## nickel (Ni) (Fm-3m, cubic), free-standing 0.2 nm thick (111) film, 1 atom thick, at 300 K, current in the [10-1] direction
RPBE on rescaled PBEsol geometries results
remark: not checked against measurements
ballistic conductance per width: 7.14 G₀/nm
ballistic conductance per cross-sectional area: 2.70 ×10¹⁵ S/m²
ratio to the bulk's ballistic conductance per area: 1.55
ratio to the bulk's conductivity (at the same constant relaxation time): 2.09
share of the ballistic conductance in the majority spin channel: 24 %

## W_Ga + H near the interface of amorphous HfO$_{2}$ on amorphous InGaZnO$_{4}$, 1.4 Å deep in a-InGaZnO$_{4}$, measured from interface 1
r2SCAN results
remark: one site in one model; this method missed its lab check
O-H bond length (charge state +4): 0.973 Å
harmonic O-H stretch wavenumber (charge state +4): 3615 cm-1
anharmonic O-H stretch wavenumber (charge state +4): 3415 cm-1
harmonic O-D stretch wavenumber (charge state +4): 2632 cm-1
anharmonic O-D stretch wavenumber (charge state +4): 2526 cm-1

## Sn_5 on Mo(110)-(2×1)-O (0.5 ML, threefold hollow sites), most stable configuration found, no reaction with the surface
PBEsol results
remark: the same calculation in r2SCAN+rVV10 missed its lab check; a larger cell may hold a lower, longer shape; the program warned about an electronic state; a cluster changed between flat and heaped in this method
binding energy per atom against free atoms (positive if bound): 3.68 eV

## interstitial O near the interface of amorphous HfO2 on amorphous InGa3Zn2O8, 3.4 Å into the amorphous HfO2 from interface 2, bonded to 2 Hf + 1 O at charge +2, bonded to 3 Hf at charge -2, Fermi level at the VBM of amorphous InGa3Zn2O8, against O2 molecules
HSE06 results
remark: one site in one model; not checked against measurements
formation energy (charge 0): 1.06 eV

## BN (F-43m), C on N's site next to interstitial H, charge -1, spin 1/2, about Cs symmetry, nucleus: N with 1 H at 1.04 Å and 3 B at 1.53 Å, 2.38 Å from the atom with the most spin
PBEsol on HSE06 geometries results
remark: this charge is never the stable one
isotropic ¹⁴N hyperfine coupling a: 32.8 MHz
axial ¹⁴N hyperfine coupling b (A∥ = a + 2b): 2.41 MHz
net spin on the atom (in its Voronoi cell): 0.042 electrons

## ditantalum nitride (Ta$_{2}$N) (P-31m, trigonal), sulfur hopping between interstitial positions, resting configuration: S substituting for N, displaced N atom pushed off its site, maximum-diffusivity direction within the (001) plane, P_S$_{2}$ = 1 bar, dilute solution assumed, no compound formed
r2SCAN+rVV10 + harmonic transition-state theory on rescaled r2SCAN geometries and vibrations results
remark: not checked against measurements; the lowest interstitial has a host atom off its site, which may take a high barrier to reach; in the undisturbed crystal it would dissolve less, bind to vacancies more strongly and perhaps move faster; one saddle of the network is mostly a move of host atoms, with an assumed prefactor; reaching this path from the most stable site may cost more
log10 of the permeability in atoms/(m s) (100 °C): -33.4
log10 of the permeability in atoms/(m s) (400 °C): -10.9
log10 of the permeability in atoms/(m s) (800 °C): -0.4

## loss of NO from adsorbed Co(CO)$_{3}$(NO), giving Co(CO)$_{3}$* and NO*, on Si-terminated CoSi$_{2}$(111) already carrying 2.7 N(CH$_{3}$)$_{2}$ per nm², 1.12 nm² surface supercell
harmonic transition-state theory on RPBE//rev-vdW-DF2 results
remark: DFT didn't follow the whole path; may be too fast, as any rise to the separated fragments isn't counted; the reactant is unbound in this method, so this means little
log10 of the forward rate constant in s⁻¹ (200 °C): 1.7
log10 of the forward rate constant in s⁻¹ (300 °C): 3.4
log10 of the forward rate constant in s⁻¹ (400 °C): 4.5

## hydrogen substituting for a single nickel atom 0.7 Å beneath the nickel-terminated (100) surface of delta-Ni$_{2}$Si, lattice parameters b < a < c, off-centre H in the vacancy, with vacancy formation
RPBE on rescaled rev-vdW-DF2 geometries results
remark: the same calculation in rev-vdW-DF2 missed its lab check on pure metals; the clean slab may be magnetic
substitution energy (H taken from gaseous ½ H2, Ni returned to ferromagnetic solid Ni): 0.78 eV

## (2×1)-reconstructed Si(100) surface with each dimer capped by one OH and one H and all OH on the same side of the row, band of the Si-O stretch of O bonded to Hf and Si (mixed with the symmetric Hf-O stretch of O bonded to Hf and Si; the higher in wavenumber of 2 such; one mode per cell) at the reacting site after the step O-H* + O-HfCl3* → (O)2HfCl2* + HCl (earlier: HfCl4 binds at O-H and loses Cl as HCl), 1.2 nm² supercell
r2SCAN+rVV10 results
remark: not checked against measurements; the product may have lower forms
infrared intensity (per cell, field normal to the surface): 300 km/mol

## H transfer from adsorbed CH$_{3}$CH(CH$_{3}$)OH to the surface, leaving adsorbed CH$_{3}$C(CH$_{3}$)OH, on Ru(0001) already bearing 1.9 MeCp ligands per square nanometer, 1.59 nm² surface supercell
harmonic transition-state theory on rev-vdW-DF2 results
remark: this method missed its lab check on clean surfaces' barriers; may be too fast, as any rise to the separated fragments isn't counted
log10 of the forward rate constant in s⁻¹ (200 °C): 4.0
log10 of the forward rate constant in s⁻¹ (300 °C): 5.5
log10 of the forward rate constant in s⁻¹ (400 °C): 6.6

## zincblende zinc sulfide (F-43m, cubic), magnesium in an interstitial position (Mg$_{i}$), chemical potentials referenced to the elemental phases
r2SCAN with HSE06 band edges results
remark: a lower state may be missing; not checked against measurements
formation energy with Fermi level in mid gap: 0.76 eV
most stable charge with Fermi level in mid gap: 2 e

## Zr at the Rh(111)/α-quartz SiO$_{2}$(0001) coincidence interface with O-terminated SiO$_{2}$, on the highest-compression Rh site, 1 solute per 0.81 nm², 13:4 surface-cell ratio, 13.9° in-plane rotation, SiO$_{2}$ under -1.5% and -1.5% strain
r2SCAN results
remark: not checked against measurements; an idealized interface, with no sites tried inside the SiO2
segregation energy from a substitutional site in bulk Rh (negative if bound): -2.63 eV

## bulk solid Os$_{3}$(CO)$_{9}$Se$_{2}$, molecular crystal, space group P-1, Z = 2 in the primitive cell
r2SCAN+rVV10//rev-vdW-DF2 results
remark: the same calculation in rev-vdW-DF2 missed its lab check on differences between like compounds; melting and decomposition are ignored
log10 of the vapor pressure in Pa (25 °C): -4.3
log10 of the vapor pressure in Pa (50 °C): -2.6
log10 of the vapor pressure in Pa (100 °C): 0.2
log10 of the vapor pressure in Pa (150 °C): 2.3
sublimation temperature at a vapor pressure of 1 Torr: 417 K

## single Bi adatom on clean TaC(100), unreacted with the surface
PBEsol results
remark: the same calculation in r2SCAN+rVV10 missed its lab check
binding energy against the free atom (positive if bound): 3.23 eV

## amorphous In-Zn-O with In:Zn = 5:1, Zn atom (bonded to 3 O; to 4 O without the defect; 1.59 Å from the defect) (the higher in coupling of 2 such) at an O vacancy (charge 0; the missing O was bonded to 1 In and 2 Zn; nearest metals Zn at 1.6 Å, Zn at 1.6 Å, In at 1.8 Å, In at 3.1 Å and In at 3.6 Å)
LAK on r2SCAN geometries results
remark: such values missed their lab check; a learned potential made the glass
quadrupole coupling C_Q of ⁶⁷Zn: 30.7 MHz

## NH$_{3}$-assisted Si(OH)$_{2}$F-NHSiH$_{3}$ + H2O reaction (aqueous Si–N cleavage, silicon nitride cluster model), 3 extra explicit H2O, [etchant] = 1 M, associative alternative to the lowest pathway found
r2SCAN-D4/SMD//B3LYP-D4 results
remark: this method missed its lab check; a structure keeps a stray imaginary mode; ωB97M-V's Si-N barriers are far below those from measured etch rates
Gibbs energy barrier at 25 °C (largest rise from the reactants or any minimum reached first): 35.4 kJ/mol

## rhombohedral barium titanate, silver in an interstitial position (Ag$_{i}$)
r2SCAN with HSE06 band edges results
remark: a lower state may be missing; such peaks were too low in GaN
emission peak if radiative (hole capture at charge +1): 0.90 eV

## α-alumina (R-3c, rhombohedral), substitutional lanthanum on the aluminum site next to substitutional zirconium on the aluminum site (La$_{Al}$–Zr$_{Al}$), charge-state-specific ground-state geometry
HSE06 results
remark: the supercell may bias an open shell's anisotropy; not checked against measurements
change in formation energy at a hydrostatic volume change of -1.5% (charge 0): 749 meV
change in formation energy at a hydrostatic volume change of +1.5% (charge 0): -728 meV
change in formation energy at -2% biaxial strain in the (001) plane (charge 0): 2076 meV
change in formation energy at +2% biaxial strain in the (001) plane (charge 0): -1946 meV
change in formation energy at -1% strain under uniaxial stress along [100] in the most favourable orientation (charge 0): 353 meV
change in formation energy at +1% strain under uniaxial stress along [100] in the most favourable orientation (charge 0): -351 meV

## free-standing (101) slab of polar orthorhombic (Pca21) Hf$_{0.5}$Zr$_{0.5}$O$_{2}$ with 8 cation layers, polar c axis, alternating Hf/Zr planes, 2 × (F⁻ added to the positive face, O → F on the negative face) per 37 Å² surface cell
PBEsol on r2SCAN+rVV10 geometries results
remark: not checked against measurements; includes the effect of the field from its faces' net charge; the bare film is only metastable; it may have no barrier to the lower form; only metastable
energy change from the bare film (per pair of charges put on the faces, taking up HF and giving off H2O, negative if favorable): -2.563 eV

## 2H-aluminum nitride, substitutional boron on the aluminum site next to substitutional sulfur on the nitrogen site (B$_{Al}$–S$_{N}$), charge 0, spin 1/2, about Cs symmetry, nucleus: Al with 4 N at 1.90 to 1.97 Å, 3.24 Å from the atom with the most spin
DD-PBE0 on HSE06 geometries results
remark: this charge is never the stable one; the isotropic part lacks core polarization
isotropic ²⁷Al hyperfine coupling a: 94.0 MHz
axial ²⁷Al hyperfine coupling b (A∥ = a + 2b): 3.29 MHz

## gas-phase protolysis Ta(N(CH3)2)5 + CH3CH(CH3)OH → Ta(CH3CH(CH3)O)(N(CH3)2)4 + HN(CH3)2
PBE0-D3(BJ)//ωB97X-D3(BJ) results
remark: the same calculation in ωB97M-V missed its lab check on activation energies
activation enthalpy at 298 K (from separated reactants, singlet path): -23.1 kJ/mol

## pristine cobalt (0001) substrate, surface Co atom (bonded to 9 Co, and to Cl of the adsorbate; level with the adsorbate-free surface's top heavy atom; one of 3 alike) beside the adsorbed product of the step WCl5 → WCl4* + Cl*, surface coverage 1.19 nm⁻²
PBEsol ΔSCF on r2SCAN+rVV10 geometries results
remark: its lab check passed, but had no case like this; the program warned about the relaxation's electronic state; its calibration, in a metal, may not carry over; the product may have lower forms; about the mean of a spin-split line
core-level Co 2p3/2 binding energy (from the Fermi level, calibrated to one measured line): 778.12 eV

## antipolar orthorhombic (Pbca) ZrO2 with N on 3.12% of the anion sites and F on 3.12% of the anion sites, no external stress, supercell composition Zr$_{32}$O$_{60}$N$_{2}$F$_{2}$
r2SCAN+rVV10 results
remark: not checked against measurements
shortest edge of the pseudocubic cell: 5.044 Å
middle edge of the pseudocubic cell: 5.101 Å
longest edge of the pseudocubic cell: 5.259 Å

## clean monoclinic ZrO$_{2}$(-111) surface, surface Zr atom (bonded to 6 O and H; 1.1 Å below the adsorbate-free surface's top heavy atom) beside intact adsorbed SiH2(NEt2)2, surface coverage 0.75 nm⁻²
HSE06 ΔSCF on r2SCAN+rVV10 geometries results
remark: its lab check passed, but had no case like this; its calibration, in a metal, may not carry over; less sure for a transition metal in a compound
core-level Zr 3d5/2 binding energy (from the vacuum level of the adsorbate-free surface, calibrated to one measured line): 186.85 eV